Calculated properties

the reaction Al(acac)(CH3)2* → Al(CH3)2* + acac* on Mo(110), acac: acetylacetonate
functional: harmonic transition-state theory on rev-vdW-DF2
remark: this method missed its lab check on barriers
log10 k_fwd (s⁻¹) at 200 °C: 9.0
log10 k_fwd (s⁻¹) at 300 °C: 9.8
log10 k_fwd (s⁻¹) at 400 °C: 10.4
log10 of the site-normalized backward rate constant in s⁻¹ at unit coverages, 300 °C: 11.7
log₁₀ of the surface reaction probability per collision from the gas phase at 300 °C: 0.0

the reaction SiBr3Cl* → SiBr3* + Cl* on Si-terminated TaSi2(10-12)
functional: harmonic transition-state theory on rev-vdW-DF2
remark: this method missed its lab check on barriers; only an estimate, as no saddle converged
log10 k_fwd (s⁻¹) at 200 °C: 5.7
log10 k_fwd (s⁻¹) at 300 °C: 6.9
log10 k_fwd (s⁻¹) at 400 °C: 7.7
log10 of the site-normalized backward rate constant in s⁻¹ at unit coverages, 300 °C: -4.2
log₁₀ of the surface reaction probability per collision from the gas phase at 300 °C: -6.1